Calculated properties

The (11-20) surface of TlCrVI6 (space group P312) (14.2 Å film) was studied in HISS, where its computed band gap equals 1.6 eV. the orthorhombic Sc₂In₂GaN₅(010) surface (space group Immm) (4.6-Å-thick slab) was studied in hybrid DFT (HSE06), where its computed band gap equals 1.8 eV. the tetragonal CoPt₈(110) surface (space group I4/mmm) (17.5-Å-thick slab) was studied in PBEsol+DMFT, where its computed band gap equals 0.0 eV. Within rVV10, a sheet of monoclinic FeCoTe₄ (space group P2/m) (2-layer) is found to have a computed band gap of 0.0 eV. tetragonal VZn₈ (space group I4/mmm) was studied in AM05, where its computed band gap equals 0.0 eV. ZrTe2 (space group P63mc) was studied in rev-vdW-DF2, where its computed band gap equals 0.0 eV. chalcopyrite CuBSe₂ (space group I-42d) was studied in DD-RSH-CAM, where its computed band gap equals 2.6 eV. Within HSE03, tetragonal VO₂ (space group I4/m) (remark: doubtful) is found to have a computed band gap of 0.9 eV. When VO2 (monoclinic) is measured, the band gap is 0.7 eV (semiconducting phase below 67 C).